{"formula": "Pt3Mo", "sg": "P4/mmm", "case": "molybdenum-site rhenium (Re_Mo), on 1 of 9 sublattice sites", "xc": "HSEsol", "density of states within about 0.4 eV of the Fermi level [states/eV per atom]": 0.567}
{"formula": "ordered Hf1.5Zr0.5Rh", "sg": "P4mm", "case": "hafnium-site tantalum (Ta_Hf) (next to 5 Hf, 4 Rh and 4 Zr), on 1 of 12 sublattice sites", "xc": "HSE06", "substitution energy [eV]": 0.39}
{"formula": "Mo2W3V3(0 1 0)", "sg": "Immm", "case": "8.7 Å thick layer", "xc": "r2SCAN", "density of states within about 0.2 eV of the Fermi level [states/eV per atom]": 0.699}
{"formula": "TaVMo2O11", "sg": "R3m", "xc": "r2SCAN+D3(BJ)", "volume [Å³/atom]": 14.5}
{"formula": "PdNb2Si2(1 0 0)", "sg": "P4/mbm", "case": "12.8 Å thick layer", "xc": "PET-MAD-S 1.6 (machine-learned potential)", "surface energy [J/m2]": 2.52}
{"formula": "nickel monoxide", "sg": "R-3m", "case": "nickel-site tellurium (Te_Ni), on 1 of 14 sublattice sites", "xc": "r2SCAN", "substitution energy [eV]": 6.16}
{"formula": "Y2SSeH2", "sg": "P-3m1", "case": "neutral selenium-on-sulfur antisite defect (Se_S), 54-atom supercell, elemental reference states", "xc": "PBEsol", "formation energy [eV]": 0.53}
{"formula": "AuCuSn2", "sg": "P-3m1", "case": "neutral Au vacancy (next to 2 Au and 6 Sn), 36-atom cell, from the pure elements", "xc": "MACE-MPA-0 (machine-learned potential)", "formation energy [eV]": 0.54}
{"formula": "Cu4Ag5(10-10)", "sg": "P31m", "case": "16.5 Å thick layer", "xc": "N12", "calculated band gap [eV]": 0.00}
{"formula": "GaCu2Ni3(11-20)", "sg": "P-3m1", "case": "7.9 Å thick layer", "xc": "PBEsol", "density of states within about 0.2 eV of the Fermi level [states/eV per atom]": 0.527}
{"formula": "europium dichloride", "sg": "Pnma", "xc": "r2SCAN", "largest spin moment on one atom [μB]": 6.601}
{"formula": "Hf2CsBr9", "sg": "P2/c", "case": "bromine-site selenium (Se_Br) (site 2 of 5), on 1 of 36 sublattice sites", "xc": "HSE06", "calculated widest gap near the Fermi level [eV]": 1.745, "calculated gap between filled and empty levels [eV]": 1.744, "net spin moment of the cell [μB]": 1, "largest spin moment on one atom [μB]": 0.604}
{"formula": "wurtsalt ZrZnN2(11-20)", "sg": "P3m1", "case": "4.9 Å thick layer", "xc": "PBEsol", "ionization energy [eV]": 4.24}
{"formula": "Ni6Pd(11-20)", "sg": "R-3m", "case": "3.8 Å thick layer", "xc": "PBEsol+DMFT", "calculated band gap [eV]": 0.00}
{"formula": "wolframite-type magnesium tungsten oxide", "case": "magnesium-site strontium (Sr_Mg), on 1 of 4 sublattice sites", "xc": "HISS", "calculated widest gap near the Fermi level [eV]": 5.715, "calculated gap between filled and empty levels [eV]": 5.715, "expt.": "undoped MgWO4 (wolframite, P2/c): band gap = 4.06 eV (direct, optical absorption)"}
{"formula": "Nb3TaTi", "sg": "C2/m", "xc": "TM", "density of states within about 0.2 eV of the Fermi level [states/eV per atom]": 1.516}